Ruddlesden-Popper Ba2ZrO4 (I4/mmm, #139) was studied in r2SCAN meta-GGA, where its lattice mismatch strain on Ge(001) (best symmetry-preserving match) equals 4.4 %, its smallest commensurate supercell area on Ge(001) with at most 2% strain equals 145 Å², its lattice mismatch strain with Ge(001) for the best simple match that retains symmetry equals 4.4 % and its misfit strain for the best simple lattice match to Ge(001) equals 4.4 %.